Simulation summary

Formula  System  Method  Remark  Result
gaseous Sr(OH)  name: hydroxostrontium  G0W0@ωB97X-D3(BJ)//ωB97X-D3(BJ)  not checked against measurements  binding energy of occupied level 1 (counted from the highest, with levels of like energy grouped) 5.4 eV; binding energy of occupied level 2 (counted from the highest, with levels of like energy grouped) 9.8 eV; binding energy of occupied level 3 (counted from the highest, with levels of like energy grouped) 14.4 eV; binding energy of occupied level 4 (counted from the highest, with levels of like energy grouped) 27.9 eV
gaseous B(CF3)  name: (trifluoromethyl)boron  G0W0@ωB97X-D3(BJ)//ωB97X-D3(BJ)  -  binding energy of occupied level 1 (counted from the highest, with levels of like energy grouped) 10.5 eV; binding energy of occupied level 2 (counted from the highest, with levels of like energy grouped) 15.4 eV; binding energy of occupied level 3 (counted from the highest, with levels of like energy grouped) 15.9 eV; binding energy of occupied level 4 (counted from the highest, with levels of like energy grouped) 16.5 eV; binding energy of occupied level 5 (counted from the highest, with levels of like energy grouped) 17.5 eV
gaseous B(vinyl)  name: vinylboron  G0W0@ωB97X-D3(BJ)//ωB97X-D3(BJ)  -  binding energy of occupied level 1 (counted from the highest, with levels of like energy grouped) 8.8 eV; binding energy of occupied level 2 (counted from the highest, with levels of like energy grouped) 11.7 eV; binding energy of occupied level 3 (counted from the highest, with levels of like energy grouped) 14.1 eV; binding energy of occupied level 4 (counted from the highest, with levels of like energy grouped) 15.6 eV; binding energy of occupied level 5 (counted from the highest, with levels of like energy grouped) 17.5 eV
gaseous TeMe(CF3)  name: methyl(trifluoromethyl)tellurium  G0W0@ωB97X-D3(BJ)//ωB97X-D3(BJ)  -  binding energy of occupied level 1 (counted from the highest, with levels of like energy grouped) 8.7 eV